DFT results

We ran rev-vdW-DF2 on calcium titanium nitride (CaTiN2) (P4/nmm, #129) and found that its magnetization M is 0.00 μ_B/atom. We ran r²SCAN+U on chromium(III) arsenite (CrAsO3) (P63mc, #186) and found that its magnetization M is 0.00 μ_B/atom.